## Be₄PoSe₃ (space group Pm, monoclinic)
HSE06 hybrid DFT results
calculated band gap: 1.9 eV

## InAl2As3 (space group Cmc21), carriers: holes
HSE06 without spin-orbit coupling, averaged at 300 K, over all directions results
mean hole mass in HSE06 without spin-orbit coupling: 0.71 mₑ

## Ni₆SnSb (space group Pmmn, orthorhombic)
r2SCAN meta-GGA results
shear modulus: 72 GPa
Young's modulus: 190 GPa

## hexagonal MgB₂
RPBE results
remark: +1.44 eV and +1.81 eV on other faces
adsorption energy of C by RPBE: 3.00 eV

## YAgHfSe₄ (space group P4₁22, tetragonal)
HSE06 hybrid DFT results
calculated least direct gap: 1.56 eV
calculated band gap with spin-orbit coupling: 1.42 eV
density: 6.10 g/cm³
energy above competing phases: -4 meV/atom

## Zr₄CuAl₇ (space group P-3m1, trigonal), (11-22) face
r2SCAN meta-GGA results
surface energy: 1.8 J/m²

## PrCuAl3 (space group I4mm)
r2SCAN meta-GGA results
volume: 19 Å³ per atom

## ZnInAl₄As₅Te (space group Pmn2₁, orthorhombic)
HSE06 with spin-orbit coupling where it matters, at 300 K results
density-of-states mass of the holes in HSE06: 0.54 mₑ

## ThPtGe (space group P6₃/mmc, hexagonal)
r2SCAN meta-GGA results
volume: 22 Å³ per atom

## LuHf₂(CN₂)N₃ (space group C2/m, monoclinic)
r2SCAN meta-GGA results
density: 7.38 g/cm³
energy above competing phases: 161 meV/atom
cohesive energy: 6.74 eV/atom

## N₂O (space group Pnma, orthorhombic)
HSE06 hybrid DFT results
calculated least direct gap: 7.59 eV

## W₄ReB₂P (space group I4/mcm, tetragonal), (102) face
r2SCAN meta-GGA results
work function: 4.6 eV

## Cr3MoO6 (space group R3), (0001) surface
r²SCAN+U results
surface energy: 1.7 J/m²

## SrNb₃F₉ (space group P-1, triclinic)
DD-r²SCANH with spin-orbit coupling results
excess of the least direct gap over the band gap by DD-r2SCANH: 0.00 eV

## weberite-type Gd₃NbO₇ (space group Cmcm, orthorhombic)
r²SCAN+rVV10 results
density: 7.55 g/cm³
energy above competing phases: -10 meV/atom
cohesive energy: 7.21 eV/atom

## AgMg₂₃W₇TcO₄₈ (space group P1, triclinic)
r²SCANh results
volume: 10 Å³ per atom